DFT results

crystal & space group & theory & ⟨V_Bader⟩(Sc) [Å3] & ⟨V_Bader⟩(Co) [Å3] & ⟨V_Bader⟩(Ni) [Å3] \\
\hline
Co1 Ni8 Sc3 & R3m & r2SCAN meta-GGA & 10.3 & 14.0 & 13.7 \\